| Crystal | System | Functional | Remark | Thermochemical threshold at 0 K [eV] |
|---|---|---|---|---|
| gas-phase dissociative electron attachment e⁻ + SiF3(NEt2) → SiF2(NEt2)⁻ + F | - | CCSD(T)//ωB97X-D3(BJ) | not checked against measurements | 5.25 |
| the gas-phase dissociative electron attachment e⁻ + AsMe2(NHtBu) → AsMe2⁻ + NHtBu | - | r²SCAN-D4//ωB97X-D3(BJ) | not checked against measurements | 1.90 |
| the gas-phase dissociative ionization e⁻ + SbMe2(OiPr) → SbMe(OiPr)⁺ + CH3 + 2 e⁻ | - | B2GP-PLYP-D3(BJ)//ωB97X-D3(BJ) | not checked against measurements | 9.41 |
| gas-phase dissociative ionization e⁻ + SnH2(NMe2) → SnH2 + NMe2⁺ (rearranged) + 2 e⁻ | - | ωB97M-V//ωB97X-D3(BJ) | not checked against measurements | 7.31 |
| the gas-phase dissociative electron attachment e⁻ + HiPr-fmd → (CH3)2CHNCHNH⁻ + iPr | parent molecule: N,N'-diisopropylformamidine | CCSD(T)//ωB97X-D3(BJ) | not checked against measurements | 1.50 |
| gas-phase dissociative electron attachment e⁻ + SbMe2(NEtMe) → SbMe2 + NEtMe⁻ | - | CCSD(T)//ωB97X-D3(BJ) | not checked against measurements | 1.66 |
| gas-phase dissociative electron attachment e⁻ + Nb(O)Et3 → NbEt3 + O⁻ | - | B2GP-PLYP-D3(BJ)//ωB97X-D3(BJ) | not checked against measurements | 6.74 |
| the gas-phase dissociative ionization e⁻ + Pd(OH)(Me-amd) → Pd(Me-amd) + OH⁺ + 2 e⁻ | Me-amd: N,N'-dimethylacetamidinato | ωB97M-V//ωB97X-D3(BJ) | not checked against measurements | 15.83 |
| gas-phase dissociative electron attachment e⁻ + TiCl3(dmp) → TiCl3⁻ + dmp | dmp: 3-dimethylaminopropyl | ωB97M-V//ωB97X-D3(BJ) | not checked against measurements | 0.47 |
| gas-phase dissociative electron attachment e⁻ + MgCp2(OH2) → MgCp(OH2)⁻ (as loosely held pieces) + Cp | - | ωB97M-V//ωB97X-D3(BJ) | not checked against measurements | 2.44 |
| the gas-phase dissociative electron attachment e⁻ + FeCp2 → FeCp + Cp⁻ | - | CCSD(T)//ωB97X-D3(BJ) | not checked against measurements; some of this molecule's thresholds have a large triples correction; a ground state's spin is unsure | 3.15 |
| gas-phase dissociative ionization e⁻ + SbH(tBu)2 → Sb(tBu)2 + H⁺ + 2 e⁻ | - | PBE0-D3(BJ)//ωB97X-D3(BJ) | not checked against measurements | 16.38 |
| the gas-phase dissociative ionization e⁻ + Nb(SiH3)Cl4 → Nb(SiH3)Cl3 + Cl⁺ + 2 e⁻ | - | CCSD(T)//ωB97X-D3(BJ) | not checked against measurements | 16.24 |
| gas-phase dissociative electron attachment e⁻ + BMe2(CH2tBu) → BMe(CH2tBu) + CH3⁻ | - | CCSD(T)//ωB97X-D3(BJ) | not checked against measurements | 4.23 |
| ion-pair production in the gas phase (e + Cr(CO)4(N2) → N2⁺ + Cr(CO)4⁻ + e) | - | r²SCAN-D4//ωB97X-D3(BJ) | not checked against measurements | 14.60 |
| the gas-phase ion-pair formation e⁻ + GaCl2(NMe2) → GaCl2⁻ + NMe2⁺ (rearranged) + e⁻ | - | PBE0-D3(BJ)//ωB97X-D3(BJ) | not checked against measurements | 5.91 |